DFT results

molybdenum trioxide (Pna2₁), T/K = 300 / r2SCAN meta-GGA / lattice thermal conductivity 4.8 W/(m K) / isotopically pure lattice thermal conductivity 4.8 W/(m K) / lattice thermal conductivity in 100 nm grains 4.2 W/(m K) / lattice thermal diffusivity 2.2 mm²/s / isochoric heat capacity 2.22 MJ/(m³ K) / heat capacity weighted anharmonic linewidth percent of frequency 2.3
ordered Ba₀.₅Ca₀.₅Te₂ (P4/nbm), T/K = 300 / r2SCAN+rVV10 / lattice thermal conductivity 1.4 W/(m K) / isotopically pure lattice thermal conductivity 1.4 W/(m K) / lattice thermal conductivity in 100 nm grains 1.1 W/(m K) / lattice thermal diffusivity 1.2 mm²/s / isochoric heat capacity 1.17 MJ/(m³ K) / heat capacity weighted anharmonic linewidth percent of frequency 2.5
Y₂ScInS₆ (R3), T/K = 600 / r2SCAN meta-GGA / lattice thermal conductivity 1.3 W/(m K) / isotopically pure lattice thermal conductivity 1.3 W/(m K) / lattice thermal conductivity in 100 nm grains 1.1 W/(m K) / lattice thermal diffusivity 0.77 mm²/s / isochoric heat capacity 1.73 MJ/(m³ K) / heat capacity weighted anharmonic linewidth percent of frequency 5.9
NaZnP (P4/nmm), T/K = 300 / r2SCAN meta-GGA / lattice thermal conductivity 3.1 W/(m K) / isotopically pure lattice thermal conductivity 3.2 W/(m K) / lattice thermal conductivity in 100 nm grains 2.4 W/(m K) / lattice thermal diffusivity 1.5 mm²/s / isochoric heat capacity 2.08 MJ/(m³ K) / heat capacity weighted anharmonic linewidth percent of frequency 3.2
ZnPtTeO₆ (P-31c), T/K = 600 / r2SCAN meta-GGA / lattice thermal conductivity 4.6 W/(m K) / isotopically pure lattice thermal conductivity 4.7 W/(m K) / lattice thermal conductivity in 100 nm grains 3.6 W/(m K) / lattice thermal diffusivity 1.4 mm²/s / isochoric heat capacity 3.35 MJ/(m³ K) / heat capacity weighted anharmonic linewidth percent of frequency 2.9
FeAuF₆ (R-3), T/K = 300 / r2SCAN+U / lattice thermal conductivity (a) 5.4 W/(m K) / lattice thermal conductivity (b) 5.4 W/(m K) / lattice thermal conductivity (c) 8.0 W/(m K)
CuZnV₂O₇ (C2), T/K = 300 / r2SCAN meta-GGA / lattice thermal conductivity (a) 1.5 W/(m K) / lattice thermal conductivity (b) 1.8 W/(m K) / lattice thermal conductivity (c) 2.0 W/(m K)
SrLa₂ZrO₆ (R3), T/K = 600 / r2SCAN meta-GGA / lattice thermal conductivity 2.5 W/(m K) / isotopically pure lattice thermal conductivity 2.5 W/(m K) / lattice thermal conductivity in 100 nm grains 1.9 W/(m K) / lattice thermal diffusivity 1.0 mm²/s / isochoric heat capacity 2.47 MJ/(m³ K) / heat capacity weighted anharmonic linewidth percent of frequency 6.4